DFT results

| Compound | System | Theory | Remark | Static permittivity perpendicular to c (at fixed strain) | Static permittivity along c (at fixed strain) |
|---|---|---|---|---|---|
| Zn/W co-substituted wurtzite GaN with cation-site fractions of 12.5% Zn and 4.17% W | stress-free, one quasi-random Ga40Zn6W2N48 cell | HSE | not checked against measurements | 10.44 | 12.37 |
| wurtzite GaN with Mg on 16.7% of the cation sites and Ti on 16.7% of the cation sites | stress-free, one quasi-random Ga32Mg8Ti8N48 cell | r²SCAN | not checked against measurements | 10.85 | 12.58 |
| wurtzite-type GaN with charge-balanced vacancy concentrations of 2.08% on the cation sublattice and 2.08% on the N sublattice | stress-free, Ga47N47 cell | r2SCAN+rVV10 | - | 9.83 | 10.95 |
| wurtzite Al0.75Sc0.25N with Ga on 16.7% of the cation sites | (0001) film at 0% biaxial strain, one quasi-random Al28Sc12Ga8N48 cell | GGA-PBEsol | not checked against measurements | 9.90 | 12.75 |
| Sr/Ti co-substituted wurtzite AlN with cation-site fractions of 25% Sr and 25% Ti | stress-free, one quasi-random Al24Sr12Ti12N48 cell | GGA-PBEsol | - | 12.96 | 16.12 |
| Zn/Zr co-substituted wurtzite Al0.75Sc0.25N with cation-site fractions of 2.08% Zn and 2.08% Zr | stress-free, one quasi-random Al34Sc12ZrZnN48 cell | HSE | - | 9.14 | 12.23 |
| wurtzite AlN with compensating vacancies on 2.08% of the cation sites and compensating vacancies on 2.08% of the N sites | stress-free, Al47N47 cell | GGA-PBEsol | - | 8.40 | 10.66 |
| wurtzite AlN with La on 33.3% of the cation sites | stress-free, one quasi-random Al32La16N48 cell | GGA-PBEsol | - | 16.92 | 18.71 |
| wurtzite AlN with Mg on 16.7% of the cation sites and Hf on 16.7% of the cation sites | (0001) film at +2% biaxial strain, one quasi-random Al32Mg8Hf8N48 cell | GGA-PBEsol | not checked against measurements | 9.76 | 14.61 |
| wurtzite AlN alloyed with B at 8.33% of the cation sites | (0001) film at +2% biaxial strain, one quasi-random Al44B4N48 cell | LDA | not checked against measurements | 8.82 | 10.31 |
| Ga/Lu co-substituted wurtzite AlN with cation-site fractions of 12.5% Ga and 12.5% Lu | stress-free, one quasi-random Al36Ga6Lu6N48 cell | r2SCAN+rVV10 | - | 8.64 | 10.30 |
| wurtzite AlN alloyed with Gd at 16.7% of the cation sites | (0001) film at -2% biaxial strain, one quasi-random Al40Gd8N48 cell | r²SCAN | not checked against measurements | 9.23 | 11.01 |
| wurtzite Al0.75Sc0.25N alloyed with Y at 4.17% of the cation sites | stress-free, one quasi-random Al34Sc12Y2N48 cell | r2SCAN+rVV10 | - | 9.40 | 12.47 |
| wurtzite GaN with Mg on 16.7% of the cation sites and Hf on 16.7% of the cation sites | stress-free, one quasi-random Ga32Mg8Hf8N48 cell | r²SCAN | not checked against measurements | 10.22 | 12.34 |
| wurtzite GaN alloyed with In at 16.7% of the cation sites | (0001) film at +2% biaxial strain, one quasi-random Ga40In8N48 cell | GGA-PBEsol | not checked against measurements | 11.53 | 12.36 |
| wurtzite AlN alloyed with Sc at 25% of the cation sites | (0001) film at +1% biaxial strain, one quasi-random Al36Sc12N48 cell | LDA | not checked against measurements | 9.52 | 13.38 |
| Si-doped wurtzite AlN with Si on 12.5% of cation sites and charge-compensating vacancies on 4.17% of cation sites | stress-free, one quasi-random Al40Si6N48 cell | HSE | - | 7.91 | 9.46 |
| wurtzite GaN alloyed with B at 4.17% of the cation sites | (0001) film at -2% biaxial strain, one quasi-random Ga46B2N48 cell | LDA | not checked against measurements | 9.28 | 10.54 |
| Zn/Si co-substituted wurtzite Al0.67Sc0.33N with cation-site fractions of 4.17% Zn and 4.17% Si | stress-free, one quasi-random Al28Sc16Si2Zn2N48 cell | GGA-PBEsol | - | 10.18 | 14.25 |
| Zn/Sn co-substituted wurtzite GaN with cation-site fractions of 12.5% Zn and 12.5% Sn | stress-free, one quasi-random Ga36Zn6Sn6N48 cell | LDA | not checked against measurements | 11.05 | 12.41 |
| wurtzite ZnO alloyed with Be at 25% of the cation sites | (0001) film at -2% biaxial strain, one quasi-random Zn36Be12O48 cell | GGA-PBEsol | not checked against measurements | 8.81 | 10.26 |
| wurtzite AlN alloyed with Mg at 8.33% of the metal sites and O at 8.33% of the non-metal sites | stress-free, one quasi-random Al44Mg4N44O4 cell | HSE | - | 7.63 | 9.27 |
| wurtzite AlN with Ca on 16.7% of the cation sites and Zr on 16.7% of the cation sites | (0001) film at -1% biaxial strain, one quasi-random Al32Ca8Zr8N48 cell | LDA | not checked against measurements | 10.64 | 13.26 |
| wurtzite AlN alloyed with Sc at 16.7% of the cation sites | (0001) film at +1% biaxial strain, one quasi-random Al40Sc8N48 cell | GGA-PBEsol | not checked against measurements | 9.29 | 12.22 |